Simulation summary

- HfSiC2 (space group P6_3mc): PET-MAD-S 1.6 (machine-learned potential) minimum optical phonon frequency ω_min at the Γ point (imaginary modes negative) 63.40 cm^-1
- SnSi4C5 (space group P3m1), -0.8% biaxial strain in the (0001) plane: DFT (PBEsol) minimum optical phonon frequency ω_min at the Γ point (imaginary modes negative) 101.5 cm^-1